Simulation summary

DFT (PBEsol) predicts that the (0001) surface of Mg3YCu3 (space group P63/m) (6.5 Å film) has a surface energy of 1.14 J/m².
DFT (PBEsol) gives a (110)-oriented tetragonal VNi₂Al₃ surface (space group P4/mmm, #123) (d_slab = 7.8 Å) a surface energy of 1.96 J/m².
DFT (PBEsol) predicts that a (311)-oriented cubic BaBi₃ surface (space group Pm-3m, #221) (d_slab = 7.6 Å) has a surface energy of 0.45 J/m².
DFT-LDA gives a (001)-oriented monoclinic SrY₂Ni₄Ga₂ surface (space group C2/m, #12) (d_slab = 7.8 Å) (remark: doubtful: it includes the strain energy of another functional's geometry) a surface energy of 1.63 J/m².
r2SCAN+rVV10+SOC gives a (110)-oriented tetragonal SrLa₄Se₅ surface (space group I4/mmm, #139) (d_slab = 12.1 Å) (remark: doubtful: it includes the strain energy of another functional's geometry) a surface energy of 0.71 J/m².
HSE06 hybrid DFT predicts that a (010)-oriented monoclinic Ga₄N₂PAs surface (space group Cm, #8) (d_slab = 8.8 Å) (remark: doubtful: it includes the strain energy of another functional's geometry) has a surface energy of 0.09 J/m².
HSE06 hybrid DFT predicts that a (111)-oriented cubic Mg₆Bi₂N surface (space group Fm-3m, #225) (d_slab = 10.4 Å) (remark: doubtful: it includes the strain energy of another functional's geometry) has a surface energy of 0.49 J/m².
mBEEF predicts that a (110)-oriented tetragonal Ti₂MoAu surface (space group P4/mmm, #123) (d_slab = 4.5 Å) (remark: doubtful: it includes the strain energy of another functional's geometry) has a surface energy of 1.89 J/m².
r2SCAN+rVV10 gives a (100)-oriented tetragonal K₃NiO₂ surface (space group P4₂/mnm, #136) (d_slab = 9.0 Å) a surface energy of 0.68 J/m².
BEEF-vdW predicts that a (101)-oriented tetragonal Hf₄TiZn₅ surface (space group P4/mmm, #123) (d_slab = 9.5 Å) (remark: doubtful: it includes the strain energy of another functional's geometry) has a surface energy of 1.99 J/m².
HSE06 hybrid DFT predicts that a (100)-oriented monoclinic Sc₆Zr₂O surface (space group C2/m, #12) (d_slab = 11.6 Å) (remark: doubtful: it includes the strain energy of another functional's geometry) has a surface energy of 1.37 J/m².
PBEsol+D3(BJ) predicts that a (100)-oriented orthorhombic Ca₂GeP₂ surface (space group Cmc2₁, #36) (d_slab = 7.6 Å) (remark: doubtful: it includes the strain energy of another functional's geometry) has a surface energy of 1.14 J/m².